{"formula": "monoclinic HfO2", "sg": "P21/c", "case": "C on O's site next to a vacancy of O, on the O site with 4 Hf neighbours at a mean 2.20 Å and the O site with 3 Hf neighbours at a mean 2.08 Å, net spin 0 μB at charge +2 and 1 μB at charge +1, in a metastable form at charge +2", "xc": "r2SCAN", "remark": "one charge is never the lowest (negative U); a lower electronic state was found; the carrier changes its orbital on the way; from an extrapolated curve; such barriers missed their lab check, and real ones can be far lower", "classical electron capture barrier at charge +2 from the configuration coordinate diagram [eV]": 0.01}
{"formula": "4H-SiC", "sg": "#186", "case": "complex formed by F substituting for C and a C-on-Si antisite, on the hexagonal site of Si and the quasi-cubic site of C, net spin 1 μB at charge 0 and 0 μB at charge -1", "xc": "HSE06", "remark": "such barriers missed their lab check, and real ones can be far lower", "classical electron capture barrier at charge 0 from the configuration coordinate diagram [eV]": 0.02, "Marcus barrier for conduction-band electron capture by the 0 charge state [eV]": 0.03}
{"formula": "HfZrO4", "sg": "#7", "case": "La substituting for Zr, net spin 3 μB at charge +2 and 2 μB at charge +1", "xc": "r2SCAN", "remark": "the same atoms are lower as another defect; the spin is unsure; one charge would lose its carrier to a band; the host also self-traps holes; from an extrapolated curve; such barriers missed their lab check, and real ones can be far lower", "classical activation energy for hole capture at charge +1, from the CC diagram [eV]": 0.25, "Marcus barrier height for hole trapping at the defect with charge +1 [eV]": 0.26}
{"formula": "corundum (Al2O3)", "case": "Mo in an interstitial position, net spin 1 μB at charge +1 and 0 μB at charge 0", "xc": "HISS", "remark": "such barriers missed their lab check, and real ones can be far lower", "classical electron capture barrier at charge +1 from the configuration coordinate diagram [eV]": 0.48, "Marcus barrier for conduction-band electron capture by the +1 charge state [eV]": 0.46}